DFT results

antiperovskite Mn3ZnN in Pm-3m by r2SCAN meta-GGA -> vibrational free energy at 50 K 49 meV atom⁻¹, vibrational free energy at 100 K 47 meV atom⁻¹, vibrational free energy at 200 K 34 meV atom⁻¹, vibrational free energy at 298 K 12 meV atom⁻¹, vibrational free energy at 600 K -95 meV atom⁻¹, vibrational free energy at 1000 K -295 meV atom⁻¹